DFT results

B2 LuIr [Pm-3m] by rVV10 (remark: doubtful: the k-mesh, or the interpolation on it, may be too coarse) -> density of states within about 0.2 eV of the Fermi energy 0.222 states/eV per atom, Fermi velocity averaged over the Fermi surface 2.257 10⁵ m/s
NbMo2 [P-3m1] by LDA -> density of states within about 0.2 eV of the Fermi energy 0.525 states/eV per atom, Fermi velocity averaged over the Fermi surface 8.114 10⁵ m/s
TiPtSe2Te2 [P-3m1], at 1 GPa by rev-vdW-DF2 -> density of states within about 0.2 eV of the Fermi energy 0.590 states/eV per atom, spin polarization near the Fermi level 41.79 %, highest spin magnetic moment among all atomic sites 0.280 μ_B
Pb3Ge2Si [P3m1], at 1.5 GPa by LAK -> density of states within about 0.2 eV of the Fermi energy 0.115 states/eV per atom
Fe3NiB4 [Pm] by optB88-vdW -> density of states within about 0.2 eV of the Fermi energy 0.594 states/eV per atom, spin polarization near the Fermi level -63.59 %, highest spin magnetic moment among all atomic sites 0.968 μ_B
theta-tantalum nitride, +3.6% strain along [0001], no Poisson relaxation by PBEsol -> density of states within about 0.2 eV of the Fermi energy 0.032 states/eV per atom, E_strained − E_unstrained 34.42 meV/atom, uniaxial stress σ (positive in tension) 27.84 GPa
WHfCSi [R3m], cell parameters taken from WTiCSi by PBEsol -> density of states within about 0.2 eV of the Fermi energy 0.573 states/eV per atom, Fermi velocity averaged over the Fermi surface 4.322 10⁵ m/s
CoPt2NiSi2 [R3m], P = 10 GPa by PBEsol -> density of states within about 0.2 eV of the Fermi energy 0.311 states/eV per atom
Nb2Cr2CN [P4mm], +1.5% strain applied along the [100] axis by PBEsol -> density of states within about 0.2 eV of the Fermi energy 0.427 states/eV per atom, E_strained − E_unstrained 3.271 meV/atom, uniaxial stress σ (positive in tension) 6.256 GPa
In2NAs [P-4m2] by PBE -> density of states within about 0.2 eV of the Fermi energy 0.143 states/eV per atom
InVS2Se2 [Cm] by PBE+D3(BJ) -> density of states within about 0.2 eV of the Fermi energy 0.265 states/eV per atom, spin polarization near the Fermi level 83.53 %, highest spin magnetic moment among all atomic sites 1.725 μ_B
MoGa [P213], on the lattice of MoSi by TPSS -> density of states within about 0.2 eV of the Fermi energy 0.648 states/eV per atom
BaSb2 [P2_1/m], +3% (001) biaxial strain, out-of-plane dimension fixed by LDA -> density of states within about 0.2 eV of the Fermi energy 0.172 states/eV per atom, E_strained − E_unstrained 16.59 meV/atom, average in-plane stress (tensile positive) 2.501 GPa
silver [R-3m], +1.5% strain applied along the [1-100] axis by LDA -> density of states within about 0.2 eV of the Fermi energy 0.282 states/eV per atom, Fermi velocity averaged over the Fermi surface 13.16 10⁵ m/s, uniaxial stress σ (positive in tension) 1.720 GPa
CoNi2Cu3Sn2 [Pm], +3% strain applied along the [100] axis by PBEsol -> density of states within about 0.2 eV of the Fermi energy 0.606 states/eV per atom, E_strained − E_unstrained 4.146 meV/atom, uniaxial stress σ (positive in tension) 3.397 GPa
Sr2TiRuO6 [P4/mmm], (001)-plane biaxial strain: -1.5% by PBEsol -> density of states within about 0.2 eV of the Fermi energy 0.318 states/eV per atom, E_strained − E_unstrained 7.577 meV/atom, average in-plane stress (tensile positive) -6.847 GPa
Ga4C [P-43m] by LDA+SOC -> density of states within about 0.2 eV of the Fermi energy 0.314 states/eV per atom
ScNbN2I2 [P-6m2] by PBEsol (remark: doubtful: the average over energy may be far from the value at the Fermi level itself, and can even change the other way) -> density of states within about 0.2 eV of the Fermi energy 0.611 states/eV per atom
MgCo3O4 [P3m1] by PBEsol -> density of states within about 0.2 eV of the Fermi energy 0.897 states/eV per atom, spin polarization near the Fermi level -72.15 %, highest spin magnetic moment among all atomic sites 2.483 μ_B
Ni3AlBi [P-6m2] by AM05 -> density of states within about 0.2 eV of the Fermi energy 0.633 states/eV per atom
Cr2ZrCN2 [I4mm] by WC -> density of states within about 0.2 eV of the Fermi energy 0.590 states/eV per atom, spin polarization near the Fermi level 56.28 %, highest spin magnetic moment among all atomic sites 2.595 μ_B
rock-salt LaAs [Fm-3m] by optB88-vdW (remark: doubtful) -> density of states within about 0.2 eV of the Fermi energy 0.102 states/eV per atom
WHfSSe3 [P3m1] by PBE+D3(BJ) -> density of states within about 0.2 eV of the Fermi energy 0.192 states/eV per atom
SrCaRu2O6 [I-42m], P = 8 GPa by PBEsol -> density of states within about 0.2 eV of the Fermi energy 0.636 states/eV per atom, spin polarization near the Fermi level -16.08 %, highest spin magnetic moment among all atomic sites 0.727 μ_B
antiferrodistortive europium titanate, (001)-plane biaxial strain: +1.2% by LDA (remark: doubtful) -> density of states within about 0.2 eV of the Fermi energy 0.780 states/eV per atom, spin polarization near the Fermi level 71.56 %
BaSnO2S [P4/mmm], P = 3 GPa by PBE (remark: doubtful) -> density of states within about 0.2 eV of the Fermi energy 0.077 states/eV per atom
WTaSe3Te [P3m1] by LDA -> density of states within about 0.2 eV of the Fermi energy 0.649 states/eV per atom
LiAuAsCl [Pmmn] by PBE+D4 (remark: doubtful: the k-mesh, or the interpolation on it, may be too coarse) -> density of states within about 0.2 eV of the Fermi energy 0.165 states/eV per atom
Mn2SbPb [P-6m2], (0001)-plane biaxial strain: -1% by PBE -> density of states within about 0.2 eV of the Fermi energy 0.540 states/eV per atom, Fermi velocity averaged over the Fermi surface 4.869 10⁵ m/s, spin polarization near the Fermi level -14.54 %, highest spin magnetic moment among all atomic sites 3.297 μ_B, E_strained − E_unstrained 1.521 meV/atom, average in-plane stress (tensile positive) -1.024 GPa
W3SnC [Pm-3m] by RPBE -> density of states within about 0.2 eV of the Fermi energy 0.535 states/eV per atom
Au3CuSn4 [C2/m] by TPSS -> density of states within about 0.2 eV of the Fermi energy 0.336 states/eV per atom
RuNiGe4 [R-3m], cell parameters taken from RuNiSi4 by PBE -> density of states within about 0.2 eV of the Fermi energy 0.358 states/eV per atom